First-principles data

[rev-vdW-DF2] LaOs2B2 [Fddd], C substituting for B, 1 in 12: N(E) within ~0.4 eV of EF = 0.406 states/eV per atom
[DFT (LDA)] La4Pt4MgIn [P4/m] (remark: doubtful): mixing energy relative to La2Pt2In and La2Pt2Mg in the P4/mbm structure = 0.177 meV per atom